| Formula | Case | Functional | Remark | log10 k$_r$ (reverse reaction, k$_r$ in s⁻¹) at 250 °C |
|---|---|---|---|---|
| clean (110) surface of tungsten | reaction Ru(acac)2(CO)2 → Ru(acac)(CO)2* + acac* (Ru(acac)2(CO)2 = bis(acetylacetonato)dicarbonylruthenium), cell footprint 1.48 nm², gas pressure set to 10 Pa | transition-state theory on optB88-vdW//r²SCAN+rVV10 | r2SCAN+rVV10 missed its lab check on sticking probabilities; crowded by its periodic images; the saddle covers only part of the step | 12.4 |